When Ge_{As} in gallium monoarsenide (charge -1) is calculated with HSE06 hybrid DFT, the distance from Ge to Ga (the 4 nearest Ga) is 2.40 Å and the stretching force constant between Ge and Ga (the 4 nearest Ga) is 7.9 eV/Å².